Ru growth on Ru(0001) by thermal ALD, half-cycle A: RuO4, half-cycle B: HCOOH, doses: 10 Pa for 2 s then 100 Pa for 10 s, with 5 s purges | a mean-field microkinetic model on r²SCAN+rVV10//rev-vdW-DF2 (worse than guessing on published processes) (remark: this model missed its lab check; self-limited growth, with solid RuO2 favoured) | net GPC (Ru, 400 °C): 0.32 atoms/nm²
a-InGaZnO4 (low density, 5.53 g/cc), O atom (neighbours Ga at 1.91 Å (which has 4 O), Zn at 1.99 Å (4 O), Zn at 1.99 Å (4 O), Zn at 2.07 Å (4 O); 2.94 Å from the defect) at an O vacancy (charge +1; the missing O was bonded to 1 In, 1 Ga and 1 Zn; nearest metals Ga at 1.7 Å, Zn at 1.9 Å, In at 2.3 Å, Ga at 2.8 Å and Ga at 3.3 Å) | LAK on r²SCAN geometries (remark: not checked against measurements; a learned potential made the glass; this form is never the stable one in HSE06) | ¹⁷O a_iso: -42.8 MHz | ¹⁷O hyperfine coupling Axx (smallest-magnitude principal value): -32.5 MHz | principal ¹⁷O hyperfine coupling constant of intermediate magnitude: -32.7 MHz | principal ¹⁷O hyperfine coupling constant of largest magnitude: -63.4 MHz
α-cristobalite SiO2(101) with a single-silanol density of 4.9 nm⁻², band of the bend of OH bonded to Si (the highest in wavenumber of 3 such; one mode per cell) at the reacting site before the step Hf-O-H* + ZrCl4 → Hf-O-ZrCl3* + HCl (earlier: HfCl4 binds at O-H and loses Cl as HCl, then H2O replaces the grafted group's Cl with OH, releasing HCl (three times)), supercell cross-section 1.6 nm² | r²SCAN+rVV10 (remark: such values missed their lab check in r2SCAN+rVV10) | ν̃_harm: 1088 1/cm | harmonic frequency with H replaced by D: 808 1/cm
OH-terminated amorphous HfO2 (6.7 OH nm⁻²), reaction O-H* + Ru(EtCp)2 → O-Ru(EtCp)* + EtCpH (Ru(EtCp)2 = bis(ethylcyclopentadienyl)ruthenium), simulation cell cross-section 1.19 nm² | rev-vdW-DF2//r²SCAN+rVV10 (remark: not checked against measurements; one patch of a glass that a learned potential made) | E(adsorbed products) − E(separated reactants): 0.07 eV | E(separated products) − E(separated reactants): 1.40 eV | E(separated products) − E(separated reactants), with the surface annealed: 1.32 eV | ΔE_des (gaseous product): 1.33 eV
silicon (100) surface in the 2×1 reconstruction with one chlorine atom bonded to each dimer atom, C atom (in C3H6O2; bonded to 3 H and C) of reacted EtCOOH (inserted into a surface Si-Si bond), coverage = 0.85/nm2 | HSE06 ΔSCF on r²SCAN+rVV10 geometries (remark: other products may be lower) | C 1s core-level binding energy (CLBE, from the surface's pre-adsorption vacuum level, aligned to one measured peak): 290.25 eV